First-principles data

Compound  Functional  Remark  Result
hexagonal yttrium diboride (11-20) grown on cubic BaMoO3(110), fit 2  r2SCAN+rVV10  -  work of separation 3.10 J/m²; shortest distance across 1.46 Å; contact potential -0.438 eV
tetragonal tungsten disilicide (001) grown on cubic nickel monoaluminide (110)  r2SCAN+rVV10  -  work of separation 2.98 J/m²; shortest distance across 2.22 Å; contact potential -0.303 eV
cubic silver(110) grown on tetragonal zinc germanium arsenide (101), fit 2  r2SCAN+rVV10  this method failed a lab check: work of separation  work of separation 1.11 J/m²
hexagonal hafnium diboride (0001) grown on cubic ScPd3(111), fit 4  r2SCAN+rVV10  -  work of separation 4.45 J/m²; shortest distance across 2.58 Å; contact potential 0.327 eV